Calculated properties

r2SCAN ΔSCF on r2SCAN+rVV10 geometries run on hydroxylated anatase TiO2(001) surface (4.7 terminal OH/nm²), surface Ti atom (bonded to 5 O, and to Cl of the adsorbate; 1.6 Å below the adsorbate-free surface's top heavy atom; one of 2 alike) beside intact adsorbed Si(nPr)Cl3, coverage 0.78 × 10¹⁴ cm⁻² (remark: its lab check passed, but had no case like this; the real surface's full reconstruction is left out; its calibration, in a metal, may not carry over; less sure for a transition metal in a compound) finished: Ti 2p3/2 core ionization energy (relative to the vacuum level of the surface with no adsorbate, calibrated using one experimental peak) = 463.44 eV